First-principles data

compound, symmetry, case, theory, remark, result
Co(IO3)2, P21, -, r2SCAN+U, the magnetic order is undecided, largest atomic moment 2.62 μB; magnetisation 0.26 T; lead of parallel spins over the best other order 0.0 meV per magnetic atom
Zr8O3N, P2/m, temperature: 300, Boltzmann equation in r2SCAN, -, "mean width of the phonons, as a share of their frequency, at 300 K by the Boltzmann equation in r2SCAN 0.66 %; share of the lattice thermal conductivity that is tunnelling between modes at 300 K by the Boltzmann equation in r2SCAN 1.08 %"
(110) MgGa2SnN4 surface, I-42m, -, r2SCAN+rVV10, -, surface energy 2.1 J/m²
C15 LuAl2, -, -, r2SCAN meta-GGA, -, shear modulus 73 GPa; Young's modulus 174 GPa